Calculated properties

N_O in amorphous In-Ga-Zn-O (In:Ga:Zn = 1:2:1), site: O, original coordination: 3 Ga (1.88, 1.93, 1.98 Å), Fermi level: CBM, reference states: ½N2 and ½O2 by DD-PBE0 (remark: a learned potential made the glass; not checked against measurements, and a related check on crystals missed; a single hole may be bound too weakly; one site in one model) → E_form, charge state 0 4.69 eV
CH2CN_ads on copper (111) by rev-vdW-DF2 (remark: this method missed its lab check) → ΔEf (vs. CH4(g), NH3(g), H2(g)) 3.69 eV
an O vacancy near the interface of nitrided SiO2 on the polar faces of 4H-SiC, 2.3 Å into the amorphous SiO2 from interface 2, the C face, (000-1), of 4H-SiC against nitrided SiO2, at a site bonded to 2 Si, Fermi level at the VBM of 4H-SiC, against O2 molecules by hybrid DFT (HSE06) (remark: one site in one model; not checked against measurements) → E_form(q = +1) 4.94 eV, E_form(q = 0) 5.58 eV
TiB2 [P6/mmm, hexagonal], neutral V_Ti center, chemical potentials bounded by the elemental phases or spontaneous vacancy formation, competing compounds not considered by optB86b-vdW on r²SCAN geometries (remark: not checked against measurements; may not be converged with the cell's size) → formation energy under Ti-rich conditions 5.27 eV, formation energy under B-rich conditions 1.98 eV
SiHBr adsorbed on Si-terminated TaSi2(10-12) by r²SCAN+rVV10//rev-vdW-DF2 (remark: the same calculation in rev-vdW-DF2 missed its lab check; the surface itself rearranges) → ΔEf (vs. SiH4(g), HBr(g), H2(g)) -1.83 eV
SiH3 adsorbed on Ir(111) precovered with 1.9 acac per nm², 1.61 nm² cell, acac: acetylacetonate by rev-vdW-DF2 (remark: this method missed its lab check on clean surfaces; a bond is so stretched that an adsorbate may be little more than its pieces) → formation energy relative to SiH4(g) and H2(g) -2.00 eV
interstitial O in amorphous Ga-Zn-O with an Ga/Zn atomic ratio of 5/1, at a site where it rests at charge 0 as a peroxide ion, with O bonded to Ga at 1.94 Å, Ga at 2.27 Å, and O bonded to Ga at 1.92 Å, Zn at 2.25 Å, Ga at 2.32 Å, Fermi level at the conduction band minimum, against ½O2 by hybrid DFT (HSE06) (remark: a learned potential made the glass; not checked against measurements, and a related check on crystals missed; one site in one model) → E_form, charge state 0 1.40 eV, E_form, charge state -2 -2.32 eV
NH2NH adsorbed on Ru(0001) already carrying 9.8 O adatoms per square nanometre, slab area 1.02 × 10⁻¹⁴ cm² per cell by RPBE//rev-vdW-DF2 (remark: the same calculation in rev-vdW-DF2 missed its lab check on clean surfaces) → formation energy relative to NH3(g) and H2(g) 1.25 eV, E_ads − E_ads(clean surface), positive if weaker 0.16 eV
BHOCH(CH2N(CH3)2)(CH3) on a (111)-oriented Ni surface by r²SCAN+rVV10//rev-vdW-DF2 (remark: the same calculation in rev-vdW-DF2 missed its lab check) → formation energy relative to BH3(g), H2O(g), CH4(g), NH3(g) and H2(g) 1.38 eV
SiN(C(CH3)(NCH(CH3)2))(CH(CH3)2)/Co(0001) adsorption system by r²SCAN+rVV10//rev-vdW-DF2 (remark: the same calculation in rev-vdW-DF2 missed its lab check; its magnetic state may differ from rev-vdW-DF2's) → E_f (vs. CH4(g), NH3(g), SiH4(g), H2(g)) 5.47 eV
Ta(C2H4)(CH3)3Cl adsorbed on Al-terminated Al3Ta(110) by RPBE//rev-vdW-DF2 (remark: the same calculation in rev-vdW-DF2 missed its lab check) → ΔE_form (ref. Ta(s), CH4(g), HCl(g), H2(g)) 4.53 eV
N on O's site in amorphous Ga-Zn oxide (Ga:Zn = 1:5), at an O site originally bonded to Ga at 1.84 Å, Zn at 1.96 Å, Zn at 2.06 Å, Zn at 2.15 Å, Fermi level at the conduction band minimum, against ½N2 and ½O2 by HSE06 (relaxed in HSE06) (remark: a learned potential made the glass; not checked against measurements, and a related check on crystals missed; one site in one model) → E_form, charge state +1 6.20 eV, E_form, charge state 0 4.73 eV, E_form, charge state -1 3.23 eV